phonons at Γ and the response to a field (r2SCAN+rVV10) gives rhombohedral BiSb3Te6 (R3m) (temperature: 600, bands: hse06, carriers: electrons, doping: 19) a static dielectric constant ε_s (AMSET input) of 129.8 and a polar phonon effective energy ħω_eff of 17 meV. phonons at Γ and the response to a field (r2SCAN) gives tetragonal CdBeSe2 (I-42d) (temperature: 600, bands: hse06, carriers: electrons, doping: 19) a static dielectric constant ε_s (AMSET input) of 9.5 and a polar phonon effective energy ħω_eff of 30 meV. phonons at Γ and the response to a field (r2SCAN) gives melilite-type Sr2ZnGe2O7 a static dielectric constant ε_s (AMSET input) of 9.2 and a polar phonon effective energy ħω_eff of 46 meV. phonons at Γ and the response to a field (r2SCAN+rVV10) predicts that chalcopyrite silver aluminum telluride (temperature: 600, bands: hse06, carriers: electrons, doping: 19) has a static dielectric constant ε_s (AMSET input) of 9.4 and a polar phonon effective energy ħω_eff of 29 meV. phonons at Γ and the response to a field (r2SCAN) predicts that tetragonal copper magnesium tin sulfide (P-42m) has a static dielectric constant ε_s (AMSET input) of 10.7 and a polar phonon effective energy ħω_eff of 39 meV. phonons at Γ and the response to a field (r2SCAN+rVV10) predicts that ottemannite tin sesquisulfide (temperature: 600, carriers: holes, doping: 19) has a static dielectric constant ε_s (AMSET input) of 19.0 and a polar phonon effective energy ħω_eff of 25 meV. phonons at Γ and the response to a field (r2SCAN+rVV10) gives Cd2SnSiAs4 (I-4) a static dielectric constant ε_s (AMSET input) of 15.2 and a polar phonon effective energy ħω_eff of 25 meV. phonons at Γ and the response to a field (r2SCAN+rVV10) predicts that kesterite copper zinc silicon sulfide (I-4) has a static dielectric constant ε_s (AMSET input) of 8.9 and a polar phonon effective energy ħω_eff of 41 meV. phonons at Γ and the response to a field (r2SCAN) predicts that orthorhombic barium hydride has a static dielectric constant ε_s (AMSET input) of 10.5 and a polar phonon effective energy ħω_eff of 109 meV. phonons at Γ and the response to a field (r2SCAN) gives cubic ordered Mg0.75Zn0.25O (Pm-3m) a static dielectric constant ε_s (AMSET input) of 12.3 and a polar phonon effective energy ħω_eff of 80 meV. phonons at Γ and the response to a field (r2SCAN) gives β-NaFeO2-type zinc germanium nitride a static dielectric constant ε_s (AMSET input) of 10.0 and a polar phonon effective energy ħω_eff of 79 meV. phonons at Γ and the response to a field (r2SCAN+rVV10) gives monoclinic FeSbS (P21/c) a static dielectric constant ε_s (AMSET input) of 33.4 and a polar phonon effective energy ħω_eff of 40 meV.